Simulation summary

## non-crystalline GeSe, reaction Ge-Ge + HCl → Ge-Cl + H-Ge of one molecule with one Ge-Ge bond, one typical site, d(Ge–Ge) = 2.47 Å, attacked Ge bound to 2 Se + 2 Ge, leaving Ge to 2 Se + 2 Ge, ∠(attacked–leaving–neighbor) = 91°, 102°, 151°
PBE0-D3(BJ) on r2SCAN+rVV10 geometries results
remark: a learned potential made the glass
theoretical gap of the cell at Γ (before the molecule comes): 1.97 eV
theoretical gap of the cell at Γ (with the molecule beside it, before it reacts): 1.97 eV
theoretical gap of the cell at Γ (in the product): 1.85 eV

## non-crystalline Na$_{2}$Si$_{2}$O$_{5}$, reaction Si-O + HF → Si-F + H-O of one molecule with one Si-O bond, attack on Si with 4 O ligands, at one bond of length 1.57 Å selected for a low TS, leaving O attached to 1 Si and 3 Na at 94°, 99° and 127° relative to the bond
PBE0-D3(BJ) on r2SCAN+rVV10 geometries results
remark: a learned potential made the glass; the attacked bond doesn't fully break
theoretical gap of the cell at Γ (in the product): 6.01 eV

## non-crystalline InGaZnO$_{4}$, reaction Ga-O + HBr → Ga-Br + H-O of one molecule with one Ga-O bond, d(Ga–O) = 1.89 Å, chosen as typical, attacked GaO_5 site, leaving O coordinated by 2 Ga, 1 Zn and 1 In (97°, 99°, 136° to the bond)
r2SCAN+rVV10 results
remark: a learned potential made the glass
theoretical gap of the cell at Γ (before the molecule comes): 1.32 eV

## non-crystalline Y$_{2}$Si$_{2}$O$_{7}$, reaction Y-O + NH3 → Y-NH2 + H-O of one molecule with one Y-O bond, one representative scissile bond (2.37 Å), attacked Y centre bound to 7 O, leaving-group O bound to 1 Si and 2 Y at 87° and 129° to the scissile bond
r2SCAN+rVV10 results
remark: a learned potential made the glass
theoretical gap of the cell at Γ (before the molecule comes): 4.62 eV
theoretical gap of the cell at Γ (with the molecule beside it, before it reacts): 5.02 eV